Computed values

Task: estimate the r2SCAN result for ZnSc2SeS3 (Cm) (on the lattice of ZnGa2SeS3).
Answer: mean NN distance 2.334 Å and average Sc-site bond length (4 nearest neighbors) 2.417 Å

Task: estimate the r2SCAN result for LaPtGe3 (I4mm) (+3% uniaxial strain along [001], other dimensions held).
Answer: mean NN distance 2.665 Å, minimum first-shell distance around Ge 2.501 Å and longest Ge–neighbour distance in the first coordination sphere 2.716 Å

Task: estimate the r2SCAN result for BaPdZnIn (R3m) (on the lattice of BaAuZnIn).
Answer: mean NN distance 2.913 Å and average Pd-site bond length (6 nearest neighbors) 2.750 Å

Task: estimate the r2SCAN result for tetragonal Al5As3N2 (I-4m2, tetragonal) (at the lattice parameters of Ga5N2As3).
Answer: mean NN distance 2.223 Å and mean radius of the first coordination shell around the aluminum site 2.227 Å

Q: What does r2SCAN give for rutile HfO2 (P42/mnm) (+2% biaxial strain in the (001) plane, other dimensions held)?
A: The mean NN distance is 2.097 Å, the minimum first-shell distance around O is 2.097 Å and the longest O–neighbour distance in the first coordination sphere is 2.123 Å.

Q: What does r2SCAN give for tetragonal Cd2MgN4W (I-42m, tetragonal) (at the lattice parameters of MgZn2WN4)?
A: The mean NN distance is 1.926 Å and the average Cd-site bond length (4 nearest neighbors) is 2.116 Å.

Task: estimate the r2SCAN result for orthorhombic AuSbSn (Pmn2_1, orthorhombic) (at the lattice parameters of NiSnSb).
Answer: mean NN distance 2.564 Å and average Au-site bond length (6 nearest neighbors) 2.599 Å

Q: What does r2SCAN give for Ir2ZnGe (Fm-3m) (on the lattice of Ni2ZnGe)?
A: The mean NN distance is 2.484 Å and the average Ir-site bond length (8 nearest neighbors) is 2.484 Å.

Task: estimate the HSE06 result for tetragonal Hf2O8SiZr (I-42m, tetragonal) (at the lattice parameters of Hf2ZrGeO8).
Answer: mean NN distance 1.891 Å and average Si-site bond length (4 nearest neighbors) 1.667 Å

Q: What does r2SCAN give for Mg2CdZn3O6 (P3m1) (+1.6% biaxial strain in the (10-10) plane, other dimensions held)?
A: The mean NN distance is 2.153 Å, the minimum first-shell distance around Zn is 2.136 Å and the longest Zn–neighbour distance in the first coordination sphere is 2.188 Å.

Task: estimate the r2SCAN result for orthorhombic CoIn3Ni2 (Cmmm, orthorhombic) (at the lattice parameters of Ni2AuIn3).
Answer: mean NN distance 2.675 Å and average Co-site bond length (10 nearest neighbors) 2.718 Å

Q: What does r2SCAN give for tetragonal CaH4KRb (I4mm, tetragonal) (+5.4% shear deformation between [001] and [100])?
A: The mean NN distance is 2.410 Å, the minimum first-shell distance around Rb is 2.805 Å and the longest Rb–neighbour distance in the first coordination sphere is 3.167 Å.

Task: estimate the r2SCAN result for rhombohedral F6GaSb (R-3, rhombohedral) (at the lattice parameters of SbAlF6).
Answer: mean NN distance 1.929 Å and average Ga-site bond length (6 nearest neighbors) 1.890 Å

Task: estimate the HSE06 result for cubic Mg6O8Ti (Fm-3m, cubic) (under uniaxial strain of +1.5% in the [001] direction, other dimensions fixed).
Answer: mean NN distance 2.033 Å, minimum first-shell distance around O 1.945 Å and longest O–neighbour distance in the first coordination sphere 2.143 Å

Q: What does r2SCAN give for tetragonal ordered Cd0.25Zn0.75O (P-4m2, tetragonal) (at the lattice parameters of MgZn3O4)?
A: The mean NN distance is 1.951 Å and the average Cd-site bond length (4 nearest neighbors) is 2.135 Å.

Q: What does PBEsol give for triclinic ordered NaCd0.5Zn1.5Al0.5Ga0.5Se4 (P1, triclinic) (at the lattice parameters of Na2CdZn3AlGaS8)?
A: The mean NN distance is 2.400 Å and the mean radius of the first coordination shell around the selenium site is 2.459 Å.

Q: What does r2SCAN give for monoclinic Cu2In (C2/c, monoclinic) (under biaxial strain of +2.4% in the (010) plane, other dimensions fixed)?
A: The mean NN distance is 2.675 Å, the minimum first-shell distance around In is 2.699 Å and the longest In–neighbour distance in the first coordination sphere is 2.981 Å.

Q: What does PBEsol give for trigonal Ca2GeS3 (P-3m1, trigonal) (at the lattice parameters of Ca2SnS3)?
A: The mean NN distance is 2.838 Å and the average Ge-site bond length (6 nearest neighbors) is 2.805 Å.

Q: What does r2SCAN give for CaMgLuWO6 (Cm) (on the lattice of CaMgScWO6)?
A: The mean NN distance is 1.996 Å and the average Lu-site bond length (6 nearest neighbors) is 2.151 Å.

Task: estimate the PBEsol result for rhombohedral InSc2Te (R3m, rhombohedral) (at the lattice parameters of Sc2InSe).
Answer: mean NN distance 2.801 Å and average Te-site bond length (6 nearest neighbors) 2.766 Å

Q: What does r2SCAN give for Rb2HfIBr5 (I4mm) (+1.5% shear strain between [110] and [001])?
A: The mean NN distance is 2.910 Å, the minimum first-shell distance around I is 2.872 Å and the longest I–neighbour distance in the first coordination sphere is 2.872 Å.

Q: What does r2SCAN give for trigonal GaInN3Sc (P3m1, trigonal) (under uniaxial strain of +1.5% in the [0001] direction, other dimensions fixed)?
A: The mean NN distance is 2.225 Å, the minimum first-shell distance around In is 2.307 Å and the longest In–neighbour distance in the first coordination sphere is 2.325 Å.

Task: estimate the HSE06 result for tetragonal Cu2NaSe4V (P-42m, tetragonal) (at the lattice parameters of AgCu2VSe4).
Answer: mean NN distance 2.378 Å and average Na-site bond length (4 nearest neighbors) 2.660 Å

Task: estimate the r2SCAN+rVV10 result for 2H-molybdenum(IV) telluride (+1.2% shear deformation between [11-20] and [0001]).
Answer: mean NN distance 2.719 Å, minimum first-shell distance around Mo 2.719 Å and longest Mo–neighbour distance in the first coordination sphere 2.722 Å